Computed values

MACE-MPA-0 (machine-learned potential) gives orthorhombic CoMnSc (Amm2, orthorhombic) (biaxial ε∥ = -1%, (100) plane) a volume of 14 Å³ per atom.

DFT (PBE) predicts that monoclinic WTiO5 (Pm, monoclinic) (at 5 gigapascals) has a volume of 12 Å³ per atom.